compound; space group; case; method; remark; result; experiment
niobium dicarbide (NbC2); #191; -; revPBE; -; "density of states within about 0.2 eV of the Fermi level 0.464 states/eV per atom; mean Fermi velocity 7.800 10⁵ m/s"; -
SrLaFe2O6; #123; spins alternating (001) planes; DFT-PBE; -; "density of states within about 0.2 eV of the Fermi level 0.360 states/eV per atom; largest spin moment on one atom 3.135 μB"; -
cadmium selenide (CdSe); #225; +1.2% uniaxial strain along [111]; DFT-PBEsol; doubtful; density of states within about 0.2 eV of the Fermi level 0.169 states/eV per atom; -
aluminum antimonide (AlSb); #63; +3% uniaxial strain along [010], other dimensions held; r²SCAN+D3(BJ)+SOC; -; "density of states within about 0.2 eV of the Fermi level 0.381 states/eV per atom; uniaxial stress, positive in tension 1.585 GPa"; -
Fe2CoMn; P4/mmm; -; DFT-PBEsol; doubtful; "density of states within about 0.2 eV of the Fermi level 1.348 states/eV per atom; mean Fermi velocity 3.023 10⁵ m/s; spin polarisation near the Fermi level -3.15 %; largest spin moment on one atom 1.519 μB"; -
W2MoGe3Si3; #107; -2% biaxial strain in the (001) plane; WC; -; density of states within about 0.2 eV of the Fermi level 0.202 states/eV per atom; -
TaSi2C3; #156; -; r²SCAN+SOC; -; density of states within about 0.2 eV of the Fermi level 0.314 states/eV per atom; -
Fe2Co2Ni; #107; +1.2% shear strain between [110] and [001]; DFT-PBEsol; -; "density of states within about 0.2 eV of the Fermi level 1.254 states/eV per atom; spin polarisation near the Fermi level -73.94 %; largest spin moment on one atom 2.552 μB; energy relative to the unstrained cell 0.683 meV/atom; shear stress 1.685 GPa"; -
rock-salt lutetium monosulfide; -; -; DFT-r2SCAN; -; "density of states within about 0.2 eV of the Fermi level 0.402 states/eV per atom; mean Fermi velocity 9.593 10⁵ m/s"; -
Heusler TiRu2Al; #225; -; DFT-r2SCAN; -; "density of states within about 0.2 eV of the Fermi level 0.861 states/eV per atom; mean Fermi velocity 3.423 10⁵ m/s"; -
RuCoSi2; #123; -; DFT-PBEsol; -; "density of states within about 0.2 eV of the Fermi level 0.438 states/eV per atom; mean Fermi velocity 4.075 10⁵ m/s"; -
bcc iron; -; +2% biaxial strain in the (001) plane; DFT (LDA); -; "density of states within about 0.2 eV of the Fermi level 1.056 states/eV per atom; mean Fermi velocity 4.089 10⁵ m/s; spin polarisation near the Fermi level 32.25 %; largest spin moment on one atom 1.951 μB; energy relative to the unstrained cell 8.494 meV/atom; mean in-plane stress, positive in tension 6.647 GPa"; unstrained Fe (Im-3m): ordered moment 2.18 μB (for Fe, net of 3d and 4s parts, neutron diffraction)
PbSi4C3Ge2; #156; -; DFT (LDA); -; density of states within about 0.2 eV of the Fermi level 0.175 states/eV per atom; -
Zr3Ta3Sb4; #38; -; vdW-DF-cx; doubtful; density of states within about 0.2 eV of the Fermi level 0.777 states/eV per atom; -
Ti2SiGe3; Cm; -; revPBE; -; density of states within about 0.2 eV of the Fermi level 0.553 states/eV per atom; -
Sc3CoC4; #71; -; r²SCAN+rVV10; -; density of states within about 0.2 eV of the Fermi level 0.332 states/eV per atom; -